copper(I) tetracyanoborate (CuBC4N4) in No. 215, W substituting for Cu, substituted fraction x = 1/4
functional: r²SCAN+rVV10
total magnetic moment per cell: 1 μB
maximum spin magnetic moment on a single atom: 0.139 μB

AgAu4Nb (110) in No. 123, slab thickness = 6.1 Å
functional: LDA
WF: 5.0 eV